When C11H13CuNO6 (space group P21) is calculated with r²SCAN+rVV10, the electron effective mass m* is 15.00 m_e.
We ran r2SCAN on the gold aluminum silicide Au8Al2Si (space group Immm) and found that its unscreened Drude plasma energy is 6.24 eV, its minimum unscreened ħω_p over polarizations is 5.41 eV, its lowest plasmon energy is 12.52 eV, its plasmonic quality factor −ε1/ε2 at 633 nm is 0.58, its opaque-surface solar absorptance α_sol is 28 % and its T_lum (film thickness 10 nm) is 24 %.
We ran r2SCAN on Ti2AgIn3 (space group P4/mmm) and found that its K0 is 89 GPa.
We ran r2SCAN on the cesium mercury beryllium fluoride CsHgBeF6 (space group C2) and found that its nearest-neighbour Be–F distance is 1.53 Å, its nearest-neighbour Hg–F distance is 1.99 Å and its nearest-neighbour Cs–F distance is 2.99 Å.
When the yttrium rhodium boride YRh12B6 (space group R-3m) is calculated with r2SCAN, the occupation n_4d per Y atom is 1.7, the DOS-weighted average of E − EF over occupied Y 4d states is -2.59 eV, the occupation n_4d per Rh atom is 8.1, the DOS-weighted average of E − EF over occupied Rh 4d states is -3.21 eV, the occupation n_2p per B atom is 2.4 and the DOS-weighted average of E − EF over occupied B 2p states is -4.53 eV.
We ran r2SCAN on the strontium palladium zinc antimonide Sr2Pd3ZnSb4 (space group P-4m2) and found that its volume is 23.7 A^3/atom.
We ran r2SCAN on UTlO3F (space group P21/m) and found that its hole effective mass at 2° from the a axis is 3.4 m_e, its hole effective mass along [010] is 7.5 m_e and its mh at 2° to the (001) plane normal is 23 m_e.
When the zirconium indium boride Zr2InB2 (space group Cmmm) is calculated with r2SCAN, the volume-specific absorption cross-section σ_abs/V of a small sphere in H₂O (400–700 nm) is 12 μm²/μm³ and the volume-specific absorption cross-section σ_abs/V of a small sphere in H₂O (700–1350 nm) is 4.9 μm²/μm³.
We ran r²SCAN+rVV10 shifted to the HSE06 gap on the rubidium thallium copper chloride RbTlCu2Cl4 (space group I222) and found that its refractive index along the a axis at 589 nm is 1.95, its nb(589 nm) is 1.93 and its nc(589 nm) is 1.95.
We ran r²SCAN+rVV10 on the cesium lanthanum yttrium selenide Cs2LaYSe4 (space group P2/m) and found that its electron effective mass m* is 0.55 m_e.
When the samarium manganese boride SmMnB4 (space group Pbam) is calculated with r2SCAN, the K0 is 179 GPa.
We ran r2SCAN on Pd7Ga (space group Fm-3m) and found that its K0 is 183 GPa.